Computed values

Calculations on a surface Ti atom (bonded to 5 O, and to O of the adsorbate; 1.6 Å below the adsorbate-free surface's top heavy atom) beside intact adsorbed EtOH on hydroxylated anatase TiO2(001), with 4.7 terminal OH per nm² (coverage 0.78 per nm²) with PBEsol ΔSCF on r2SCAN+rVV10 geometries (remark: the real surface's full reconstruction is left out; less sure for a transition metal in a compound) yield a Ti 2p3/2 CLS relative to the substrate component of 0.06 eV. With RPBE ΔSCF on r2SCAN+rVV10 geometries, we obtain for a surface Ti atom (bonded to 5 N, and to N of the adsorbate; 0.3 Å above the adsorbate-free surface's top heavy atom) beside the adsorbed product of the step SiH3* → SiH2* + H* (earlier: SiH3(NiPr2) dissociates at its bond to NiPr2) on clean TiN(100) slab (coverage 0.86 per nm²) (remark: its lab check passed, but had no case like this; the product may have lower forms) a Ti 2p3/2 CLS relative to the substrate component of 0.49 eV.